DFT results

Within DFT-LDA, A15 Ta3Sb is found to have a formation energy of -0.16 eV per atom.

Within r2SCAN meta-GGA, WNbC2 (No. 187) is found to have a formation energy of -0.24 eV per atom.

Within DFT-LDA, TlSe-type TlInSe2 is found to have a formation energy of -0.47 eV per atom.

Within r2SCAN+rVV10, LuIn3 (No. 221) (remark: doubtful: it includes the strain energy of another functional's geometry) is found to have a formation energy of -0.45 eV per atom.

Mg3S2 (R32) was studied in DFT (PBE), where its formation energy equals -0.64 eV per atom.

TiMoHfC (No. 186) was studied in DFT (PBEsol), where its formation energy equals -0.30 eV per atom.

InAl2P2Sb (I-4m2) was studied in RPBE, where its formation energy equals -0.32 eV per atom.

Within SevenNet-0 (machine-learned potential), AgCuSn2 (No. 156) is found to have a formation energy of 0.16 eV per atom.

Within DFT-LDA, KScO2 (No. 166) is found to have a formation energy of -3.14 eV per atom.

HfRuTi2N4 (No. 99) was studied in DFT (PBE) (remark: doubtful: it includes the strain energy of another functional's geometry), where its formation energy equals -1.13 eV per atom.

HfTa3C4 (Pm-3m) was studied in DFT (PBE), where its formation energy equals -0.76 eV per atom.

Within DFT (PBE), HfSiC2 (No. 160) (remark: doubtful: it includes the strain energy of another functional's geometry) is found to have a formation energy of -0.02 eV per atom.

Within PET-OMat-S (machine-learned potential), NaP3 (No. 166) (remark: doubtful: it relaxed to a cell whose proportions differ from the given one's by over 8%) is found to have a formation energy of 0.22 eV per atom.

Within DFT (PBE), BeZnSe2 (No. 156) is found to have a formation energy of -0.70 eV per atom.

Ga2Ge (I4/mcm) was studied in SCAN (remark: doubtful: it includes the strain energy of another functional's geometry), where its formation energy equals 0.21 eV per atom.

CsCl-type RhMg (Pm-3m) was studied in DFT (PBEsol), where its formation energy equals -0.38 eV per atom.